Simulation summary

Formula & Space group & Case & Functional & Aluminum-27 nuclear quadrupole coupling eQV_zz/h [MHz] & Electric field gradient asymmetry parameter & N↑ − N↓ in the atom's Voronoi cell [electrons] & net s-electron spin within the atom's projector augmented-wave sphere [electrons] & Local p-channel spin population (PAW-sphere projection) [electrons] & d-projected spin magnetization within the atom's PAW sphere [electrons] \\
\hline
wurtzite AlN & P63mc & Mo on Al's site, charge +1, spin 1, about C3v symmetry, nucleus: Al with 4 N at 1.87 to 1.91 Å, 3.18 Å from the atom with the most spin, mean of 6 alike & hybrid DFT (HSE06) & 3.65 & 0.87 & 0.009 & 0.002 & 0.004 & 0.001 \\